{"compound": "Fe3Al (triiron aluminide)", "space_group": "#225", "method": "PBEsol", "density of states N(E) averaged over approximately E_F ± 0.4 eV [states/eV per atom]": 1.044, "degree of spin polarisation around E_F [%]": -20.44, "largest on-site spin moment [μB]": 2.329, "experiment": "ordered moment 1.46 μB (for Fe, Fe II site, average)"}